First-principles data

* D03 W₃Ta: PBEsol (remark: doubtful: it includes the strain energy of another functional's geometry) ΔE_mix vs. Im3̄m Ta and Im3̄m W -96.75 meV per atom